Calculated properties

| Crystal | Symmetry | System | Theory | Distance from Zr to its nearest atom (at the core) [Å] | Löwdin charge of Zr (at the core) [e] | Distance of its best site from the core's centre [Å] | Excess Voronoi volume of its best site in the clean core [%] |
|---|---|---|---|---|---|---|---|
| Cu | Fm-3m | Zr_Cu at the 60° 1/2⟨110⟩ dislocation, dislocation with b = 1/2⟨110⟩ lying along ⟨110⟩ in the (111) slip plane, defect–image distance 7.6 Å along the line | PBEsol | 2.58 | -0.51 | 3.5 | 5.9 |